Simulation summary

formula  theory  shear modulus G [GPa]  Young's modulus E [GPa]
β′-Mg₉Si₅  r2SCAN+rVV10  43  105